DFT results

[LDA] Tm-doped monoclinic ZrO2 (P21/c) with Tm on 18.8% of cation sites and charge-compensating vacancies on 4.69% of O sites, stress-free, one quasi-random Zr26Tm6O61 cell (remark: not checked against measurements; the monoclinic phase is strongly distorted): average high-frequency dielectric constant ε_∞ = 5.04
[rev-vdW-DF2] layer of adsorbed C2H5C5H4 on a Ru(0001) slab, 1.02 nm² cell: φ (coverage 1.0 nm⁻²) = 4.12 eV, layer-averaged Bader charge of the adsorbates at a surface density of 1.0 nm⁻² = -0.31 e, φ (coverage 2.0 nm⁻²) = 3.84 eV, layer-averaged Bader charge of the adsorbates at a surface density of 2.0 nm⁻² = -0.46 e, φ (coverage 2.9 nm⁻²) = 3.42 eV, layer-averaged Bader charge of the adsorbates at a surface density of 2.9 nm⁻² = -0.51 e
[PBE0-D3(BJ)//ωB97X-D3(BJ)] e + ZrCl → Zr+ + Cl- + e (ion-pair production, gas phase) (remark: not checked against measurements; a ground state's spin is unsure; an atom's spin-orbit lowering may be too small): thermochemical threshold at 0 K = 7.81 eV
[PBEsol on HSE06 geometries] sinoite (Si2N2O), Si-site Zn, charge +1, spin 3/2, about C1 symmetry, nucleus: Zn with 1 O at 1.81 Å and 3 N at 1.92 to 1.97 Å, part of the defect, 1.97 Å from the atom with the most spin (remark: not fully relaxed; the isotropic part lacks core polarization): ⁶⁷Zn isotropic hyperfine interaction A_iso = -15.0 MHz, axial component (A∥ − A_iso)/2 of the ⁶⁷Zn hyperfine tensor = 2.88 MHz
[PBE0-D3(BJ)//ωB97X-D3(BJ)] gas-phase dissociative ionization e⁻ + AlCl2(Me-amd) → AlCl2 + Me-amd⁺ (rearranged) + 2 e⁻, Me-amd: N,N'-dimethylacetamidinato (remark: not checked against measurements): thermochemical threshold at 0 K = 13.35 eV
[ωB97M-V//ωB97X-D3(BJ)] gas-phase cleavage of the parent ion SiH2F⁺ into the fragment ion SiH2⁺ and atomic F (remark: not checked against measurements): dissociation energy (T = 0 K) = 6.35 eV
[HSE06] near-interfacial V_O defect with one H atom added, a-HfO2 on a-InGaZnO4, 2.4 Å into the amorphous InGaZnO4 from interface 1 (remark: one site in one model; includes a wider rearrangement of the stack; not checked against measurements): binding energy of H relative to a free H atom (positive if bound), charge state +1 before and after binding = 2.66 eV
[DD-RSH-CAM] 2H-WSe2 in P63/mmc, Mg on W's site: no-phonon line energy for hole trapping by the defect in charge state -2 = 1.10 eV, Franck–Condon shift for hole capture at charge -2 = 0.03 eV, peak photon energy emitted if hole capture by the -2 charge state is radiative = 1.07 eV, PL band width W(300 K) for hole capture by the -2 state = 0.09 eV
[r2SCAN] amorphous InGaZnO4 (cooled at 3 K/ps), O atom (bonded to 1 In and 2 Ga; 3.17 Å from the defect) at an O vacancy holding one H (charge -1; as H on metal; the missing O was bonded to 2 In and 1 Ga; nearest metals Ga at 1.7 Å, In at 1.8 Å, In at 2.2 Å, Ga at 3.3 Å and Zn at 3.5 Å) (remark: such values missed their lab check; a learned potential made the glass; it may ionize in a larger cell; metals trap two of the electrons, and in HSE06 such forms are almost never as stable as charge +1): ¹⁷O quadrupolar coupling constant C_Q = 5.60 MHz, asymmetry η_Q of the quadrupole coupling tensor = 0.21
[r2SCAN+rVV10//rev-vdW-DF2] TiP in P63/mmc (remark: not checked against measurements): free energy of formation from the elements (solid Ti + black phosphorus) at 200 °C, harmonic approximation = -1.314 eV per atom, free energy of formation from the elements (solid Ti + black phosphorus) at 300 °C, harmonic approximation = -1.308 eV per atom, free energy of formation from the elements (solid Ti + black phosphorus) at 400 °C, harmonic approximation = -1.302 eV per atom
[HSE06 (partly with r2SCAN force constants) + T-matrix and Boltzmann transport] Ge, Si interstitial defect, neutral (remark: the same calculation in r2SCAN missed its lab check; from a small supercell, whose images affect the defect strongly): critical defect concentration for a 10% drop in κ_L at 300 K = 8.1e+18 cm^-3, critical defect concentration for a 50% drop in κ_L at 300 K = 1.4e+20 cm^-3
[ωB97X-D3(BJ)] gaseous WCl3⁻, quintet, anion of: tungsten trichloride: energy of zero-point vibrations = 0.075 eV
[r2SCAN] interstitial O in amorphous In-Ga-Zn-O with an In:Ga:Zn atomic ratio of 1:3:2, mean over sites, Fermi level at the conduction band minimum, against ½O2 (remark: a learned potential made the glass; not checked against measurements, and a related check on crystals missed): formation energy in charge state 0 = 0.85 eV, formation energy in charge state -2 = -1.36 eV
[RPBE//rev-vdW-DF2] ScI3 on Al/Sc-terminated Al3Sc(111) (remark: the same calculation in rev-vdW-DF2 missed its lab check): surface binding energy of the adsorbate, E_b (negative if bound) = -2.21 eV, formation energy with Sc(s), HI(g) and H2(g) as reference states = -6.34 eV
[ωB97M-V/SMD//B3LYP-D4 with 12 explicit outer waters] the aqueous equilibrium [NbO(OH)3(H2O)2] ⇌ [NbO(OH)4(H2O)]⁻ + H⁺ (remark: this method missed its lab check; the method's mean absolute error on like measurements is 1.6 log units): pK_a at 25 °C = 5.7, standard reaction free energy ΔG° at 25 °C = 32.8 kJ/mol
[HSE06 (relaxed in HSE06)] interstitial N2 molecule in a-GaZnO with Ga:Zn = 2:1, at a site beside a void where it rests at charge 0 as an N2 molecule, with N bonded to no metal, and N bonded to Zn at 2.34 Å, Fermi level at the conduction band minimum, against N2 gas (remark: a learned potential made the glass; not checked against measurements; without dispersion; one site in one model): formation energy in charge state 0 = 0.89 eV
[r2SCAN+rVV10] unsupported 8-cation-layer (011) slab cleaved from ferroelectric o-HfO2 (Pca21), polar axis c, with 1 × (O added as a peroxide) on each face per 37 Å² cell (remark: not checked against measurements): bulk energy of the parent phase with respect to monoclinic P21/c bulk = 44.8 meV per cation
[a mean-field microkinetic model on r2SCAN+rVV10//rev-vdW-DF2 (worse than guessing on published processes)] thermal ALD of NbSi2 on Si-terminated NbSi2(10-12) from NbH3Cp2, then SiH2I2, doses: 10 Pa for 2 s then 100 Pa for 10 s, with 5 s purges (remark: this model missed its lab check; the model has no sink for the precursor's carbon, so any that stays limits growth; saturation is unsure, as dense layers rebuild the surface; no growth of NbSi2, with solid SiC favoured; that may be false, as this functional puts deposition too far uphill): net Nb growth per cycle at 200 °C = 0.00 atoms/nm², net Si growth per cycle at 200 °C = 0.00 atoms/nm², net Nb growth per cycle at 300 °C = 0.00 atoms/nm², net Si growth per cycle at 300 °C = 0.00 atoms/nm², net Nb growth per cycle at 400 °C = 0.00 atoms/nm², net Si growth per cycle at 400 °C = 0.00 atoms/nm²
[RPBE] C in Fd-3m, in biaxial tension in (110), equal strains in the plane, free along its normal (remark: not checked against measurements): ideal biaxial tensile strength σ_id (first peak in true stress) = 85.0 GPa, biaxial engineering strain at peak stress = 16 %
[r2SCAN] Mo3Al in Pm-3n, Mo on Al's site: Ω_rel (supercell size: 216 sites) = 3.9 Å3, separation between the defect atom and its nearest Mo neighbour = 2.78 Å, net atomic charge of the Mo defect atom from Bader analysis = -0.05 e
[ωB97M(2)//PBE0-D3(BJ)] gas-phase reaction Ag(dmp) → Ag + dmp, dmp: 3-dimethylaminopropyl (remark: not checked against measurements): bond-breaking enthalpy at 298 K = 181.6 kJ/mol
[r2SCAN + defect scattering theory] ZrSi2 in Cmcm, substitutional W (W_Si) in the off-centre configuration, the 4c Si site whose nearest neighbor is Si at 2.39 Å (remark: not checked against measurements): direction-averaged residual resistivity per atomic percent in the dilute limit = 36.8 μΩ cm per at.%, a-axis residual resistivity per atomic percent in the dilute limit = 25.9 μΩ cm per at.%, Δρ_0,b/c in the dilute limit = 61.5 μΩ cm per at.%, out-of-plane (c-axis) residual resistivity per at.%, dilute limit = 22.9 μΩ cm per at.%
[r2SCAN+rVV10] single Mo adatom on 1L-MoTe2 (remark: this method missed its lab check on metal adatoms; the adatom is metastable, as it's lower once it enters or rearranges the surface; functionals disagree on its spin): energy change on adsorbing an isolated atom on the surface (negative if bound) = -1.039 eV
[HSE06] O_Te point defect in suspended monolayer GaTe (remark: a lower bound, as the guest's own compounds aren't counted; not checked against measurements): E_f (q = 0, Ga-rich, μ_O from O2 gas) = -2.03 eV, E_f (q = 0, Te-rich, μ_O from O2 gas) = -1.09 eV